| Formula | System | Theory | Remark | Result |
|---|---|---|---|---|
| amorphous In-Ga oxide (In:Ga = 1:2) | Ga atom (bonded to 4 O at 1.83 to 1.88 Å), defect-free, quenched sample 4 | r2SCAN with semicore states | such values missed their lab check; a learned potential made the glass; the sign means little, as η is near 1 | NQCC C_Q for Ga-71 12.8 MHz |
| amorphous Ga-Zn oxide (Ga:Zn = 5:1) | Ga atom (bonded to 4 O; 3.37 Å from the defect) at an O vacancy holding one H (charge +1; as H on metal; the missing O was bonded to 2 Ga and 1 Zn; nearest metals Ga at 1.8 Å, Ga at 2.2 Å, Zn at 2.4 Å, Ga at 2.9 Å and Ga at 3.1 Å) | LAK on r2SCAN geometries | such values missed their lab check; a learned potential made the glass | NQCC C_Q for Ga-71 -23.1 MHz |
| amorphous In-Ga-Zn oxide (In:Ga:Zn = 1:4:1) | Ga atom (bonded to 5 O; 3.79 Å from the defect) at interstitial H (charge +1; as a hydroxyl; nearest metals Ga at 2.5 Å, Ga at 2.6 Å, Ga at 2.6 Å, Ga at 3.1 Å and Ga at 3.2 Å) | r2SCAN meta-GGA | such values missed their lab check; a learned potential made the glass | NQCC C_Q for Ga-71 11.1 MHz; asymmetry ηQ of the quadrupole coupling tensor 0.85 |
| amorphous ternary oxide containing gallium and zinc in a mole ratio of 1 to 1 | Ga atom (bonded to 4 O; 3.67 Å from the defect) at interstitial H (charge +1; as a hydroxyl; nearest metals Zn at 2.2 Å, Ga at 2.3 Å, Zn at 2.4 Å, Zn at 2.6 Å and Ga at 2.6 Å) | HSE06 on r2SCAN geometries | such values missed their lab check; a learned potential made the glass; the sign means little, as η is near 1 | NQCC C_Q for Ga-71 -13.3 MHz |
| amorphous Ga-Zn oxide (Ga:Zn = 2:1) | Ga atom (bonded to 4 O; 3.30 Å from the defect) at interstitial H (charge -1; as a hydroxyl; nearest metals Ga at 2.4 Å, Zn at 2.5 Å, Zn at 2.7 Å, Ga at 3.2 Å and Ga at 3.2 Å) | r2SCAN meta-GGA | such values missed their lab check; a learned potential made the glass; metals trap two of the electrons | NQCC C_Q for Ga-71 -24.2 MHz; asymmetry ηQ of the quadrupole coupling tensor 0.44 |
| a-InGaZnO (In:Ga:Zn = 2:3:1) | Ga atom (bonded to 4 O; 3.30 Å from the defect) at an O vacancy with one H 3.0 Å away (charge -1; as H on metal; the missing O was bonded to 2 Ga and 1 Zn; the metals nearest to the vacant site are Zn at 1.8 Å, In at 2.0 Å, In at 2.5 Å, Ga at 3.3 Å and Ga at 3.5 Å) | r2SCAN meta-GGA | such values missed their lab check; a learned potential made the glass; metals trap two of the electrons, and in HSE06 such forms are almost never as stable as charge +1; includes a lasting rearrangement of the glass | NQCC C_Q for Ga-71 20.2 MHz; asymmetry ηQ of the quadrupole coupling tensor 0.44 |
| amorphous Ga2O3 | Ga atom (bonded to 4 O; 3.86 Å from the defect) at an O vacancy holding one H (charge +1; as H on metal; the missing O was bonded to 3 Ga; nearest metals Ga at 1.9 Å, Ga at 2.2 Å, Ga at 2.2 Å, Ga at 3.2 Å and Ga at 3.4 Å) | HSE06 on r2SCAN geometries | such values missed their lab check; a learned potential made the glass | NQCC C_Q for Ga-71 -32.6 MHz |
| a-InGaZnO (In:Ga:Zn = 1:2:1) | Ga atom (bonded to 5 O; 3.85 Å from the defect) at interstitial H (charge -1; as H on metal; nearest metals Ga at 1.6 Å, Zn at 2.1 Å, In at 2.8 Å, Zn at 3.0 Å and Zn at 3.2 Å) | LAK on r2SCAN geometries | such values missed their lab check; a learned potential made the glass; usually not the lowest form at this charge | NQCC C_Q for Ga-71 -23.4 MHz |
| amorphous In-Ga oxide (In:Ga = 1:5) | Ga atom (bonded to 5 O; 3.52 Å from the defect) at an O vacancy (charge 0; the missing O was bonded to 3 Ga; nearest metals Ga at 1.7 Å, Ga at 2.2 Å, Ga at 2.2 Å, Ga at 3.4 Å and Ga at 3.5 Å) | r2SCAN meta-GGA | such values missed their lab check; a learned potential made the glass; includes a lasting rearrangement of the glass | NQCC C_Q for Ga-71 12.5 MHz; asymmetry ηQ of the quadrupole coupling tensor 0.75 |
| a-InGaZnO (In:Ga:Zn = 1:1:4) | Ga atom (bonded to 4 O at 1.81 to 1.89 Å) (the higher in coupling of 2 such), sample 5, generated by quenching, no defect introduced | r2SCAN with semicore states | such values missed their lab check; a learned potential made the glass | NQCC C_Q for Ga-71 13.2 MHz |